{"formula": "Si(110) slab with H atoms on the remaining surface sites", "case": "band of the Si-H stretch of SiH bonded to three Si (2 modes per cell) beside the reacting site before the step SiH2Cl2(g) → SiHCl2* + H* (at two bonded surface atoms (bare Si and bare Si)), 1.3 nm² cell", "xc": "DFT (PBEsol)", "remark": "not checked against measurements", "IR band intensity per simulation cell (electric field along the surface normal) [km/mol]": 16}
{"formula": "amorphous SiO₂ surface with 4.1 OH groups per nm²", "case": "band of the bend of OH bonded to Si (mixed with the Si-O stretch of OH bonded to Si; motion of the slab's own bonds; the highest in wavenumber of 3 such; one mode per cell) at the reacting site before the step O-H* + O-MoOCl3* → (O)2MoOCl2* + HCl (earlier: MoOCl4 binds at O-H and loses Cl as HCl), 1.5 nm² cell", "xc": "r2SCAN+rVV10", "remark": "not checked against measurements; one small patch, and a learned potential made the glass", "IR band intensity per simulation cell (electric field along the surface normal) [km/mol]": 15}
{"formula": "hydroxylated m-HfO₂(001) with 7.6 bridging OH/nm²", "case": "band of the O-H stretch of OH bonded to two Hf (4 modes per cell), 1.1 nm² cell", "xc": "rev-vdW-DF2", "remark": "not checked against measurements", "IR band intensity per simulation cell (electric field along the surface normal) [km/mol]": 43}
{"formula": "clean Ge(001)-(2×1) surface", "case": "band of the Ge-Si stretch of SiH bonded to two Cl and Ge (one mode per cell) at the reacting site after the step SiH2Cl2(g) → SiHCl2* + H* (at the two atoms of one dimer (bare Ge and bare Ge)), 2.6 nm² cell", "xc": "rev-vdW-DF2", "remark": "not checked against measurements; the product may have lower forms", "IR band intensity per simulation cell (electric field along the surface normal) [km/mol]": 0.4}
{"formula": "OH-terminated α-Al₂O₃(0001) with 15.3 bridging OH nm⁻²", "case": "band of the Al-O stretch of OH bonded to two Al (mixed with the bend of OH bonded to two Al; 3 modes per cell) at the reacting site after the step O-H* + MoCl5 → O-MoCl4* + HCl, 1.4 nm² cell", "xc": "DFT (PBEsol)", "remark": "not checked against measurements; the product may have lower forms; less sure, as it couples to atoms that were held", "IR band intensity per simulation cell (electric field along the surface normal) [km/mol]": 20}
{"formula": "amorphous InGaZnO₄ surface with 6.9 OH groups per nm²", "case": "band of the bend of OH bonded to Ga (one mode per cell) at the reacting site before the step O-Si(SiCl3)Cl2* + H2O → O-Si(SiCl3)Cl(OH)* + HCl (earlier: Si2Cl6 binds at O-H and loses Cl as HCl; SiCl3 = trichlorosilyl), 1.2 nm² cell", "xc": "r2SCAN+rVV10", "remark": "not checked against measurements; one small patch, and a learned potential made the glass", "IR band intensity per simulation cell (electric field along the surface normal) [km/mol]": 15}
{"formula": "β-Si₃N₄(0001) with surface densities of 6.0 nm⁻² for NH₂ and 6.0 nm⁻² for NH", "case": "band of the scissor of NH2 bonded to Hf (2 modes per cell) at the reacting site after the step N-Hf(NH2)(NMe2)2* + NH3 → N-Hf(NH2)2(NMe2)* + HNMe2 (earlier: Hf(NMe2)4 binds at N-H and loses NMe2 as HNMe2, then NH3 replaces the grafted group's NMe2 with NH2, releasing HNMe2), 1.5 nm² cell", "xc": "rev-vdW-DF2", "remark": "not checked against measurements; the product may have lower forms", "IR band intensity per simulation cell (electric field along the surface normal) [km/mol]": 21}
{"formula": "bare (110) surface of GaAs", "case": "band of the rock of CH3 bonded to N (the lower in wavenumber of 2 such; 3 modes per cell) at the reacting site after the step SiMe3(NMe2) → SiMe3* + NMe2*, 1.4 nm² cell", "xc": "DFT (PBEsol)", "remark": "not checked against measurements; the product may have lower forms; rough, from few k-points", "integrated IR absorption intensity per cell, summed over both in-plane polarisations [km/mol]": 16}
{"formula": "adsorbate-free Ru(0001)", "case": "band of the up-and-down vibration of H bonded to three Ru (one mode per cell) at the reacting site before the step Et* + H* → C2H6 (earlier: C2H6 dissociates at a bond to H), 1.0 nm² cell", "xc": "DFT (PBEsol)", "remark": "not checked against measurements", "IR band intensity per simulation cell (electric field along the surface normal) [km/mol]": 0.1}
{"formula": "adsorbate-free Ir(111)", "case": "band of the antisymmetric Ru-C stretch of CH bonded to two C and Ru (mixed with the skeletal bend at CH bonded to two C and Ru; the higher in wavenumber of 2 such; 3 modes per cell) at the reacting site after the step Ru(EtCp)2 → C14H17Ru* + H* (Ru(EtCp)2 dissociates at a C-H bond of an ethyl's CH3), 1.0 nm² cell", "xc": "rev-vdW-DF2", "remark": "not checked against measurements; the product may have lower forms", "IR band intensity per simulation cell (electric field along the surface normal) [km/mol]": 3.4}